Task: estimate the rVV10 result for Pb3SnS4 in Amm2 (+1.6% biaxial strain in the (001) plane, other dimensions held) (remark: without LO-TO splitting).
Answer: highest-frequency Γ mode without LO–TO splitting 236 cm^-1